CH3N(CH3)CH2CHCH2 on Ni/Si-terminated NiSi(111) | rev-vdW-DF2 (remark: this method missed its lab check on binding energies) | harmonic free energy of adsorption at 10 Pa and 200 °C -0.78 eV | harmonic free energy of adsorption at 10 Pa and 300 °C -0.45 eV | harmonic free energy of adsorption at 10 Pa and 400 °C -0.13 eV
H2O* on ScSi(010) (Sc/Si termination, cell with c < a < b) | r²SCAN+rVV10//rev-vdW-DF2 (remark: the same calculation in rev-vdW-DF2 missed its lab check on binding energies) | harmonic free energy of adsorption at 10 Pa and 200 °C 0.14 eV | harmonic free energy of adsorption at 10 Pa and 300 °C 0.34 eV | harmonic free energy of adsorption at 10 Pa and 400 °C 0.55 eV
AlH2F adsorbed on Al/Ni-terminated NiAl(110) | rev-vdW-DF2 (remark: this method missed its lab check on binding energies) | harmonic free energy of adsorption at 10 Pa and 200 °C -0.70 eV | harmonic free energy of adsorption at 10 Pa and 300 °C -0.44 eV | harmonic free energy of adsorption at 10 Pa and 400 °C -0.19 eV
C6H6 adsorbed on the Ru(0001) surface | optB88-vdW//rev-vdW-DF2 (remark: the same calculation in rev-vdW-DF2 missed its lab check on binding energies) | harmonic free energy of adsorption at 10 Pa and 200 °C -1.03 eV | harmonic free energy of adsorption at 10 Pa and 300 °C -0.78 eV | harmonic free energy of adsorption at 10 Pa and 400 °C -0.53 eV
SiH3N(C(CH3)(NCH(CH3)2))(CH(CH3)2) adsorbed on Co/Si-terminated CoSi(100) | rev-vdW-DF2 (remark: this method missed its lab check on binding energies; some starts fell apart, so it may be short-lived) | harmonic free energy of adsorption at 10 Pa and 200 °C -0.94 eV | harmonic free energy of adsorption at 10 Pa and 300 °C -0.62 eV | harmonic free energy of adsorption at 10 Pa and 400 °C -0.29 eV
AlBr3 adsorbed on the Mo(111) surface | optB88-vdW//rev-vdW-DF2 (remark: the same calculation in rev-vdW-DF2 missed its lab check on binding energies; some starts fell apart, so it may be short-lived) | harmonic free energy of adsorption at 10 Pa and 200 °C -2.78 eV | harmonic free energy of adsorption at 10 Pa and 300 °C -2.52 eV | harmonic free energy of adsorption at 10 Pa and 400 °C -2.26 eV
PF3 adsorbed on Rh(111) | rev-vdW-DF2 (remark: this method missed its lab check on binding energies) | harmonic free energy of adsorption at 10 Pa and 200 °C -0.54 eV | harmonic free energy of adsorption at 10 Pa and 300 °C -0.29 eV | harmonic free energy of adsorption at 10 Pa and 400 °C -0.04 eV
CH3C(CH2)OH on Si-terminated CoSi2(111) | rev-vdW-DF2 (remark: this method missed its lab check on binding energies) | harmonic free energy of adsorption at 10 Pa and 200 °C 0.41 eV | harmonic free energy of adsorption at 10 Pa and 300 °C 0.66 eV | harmonic free energy of adsorption at 10 Pa and 400 °C 0.90 eV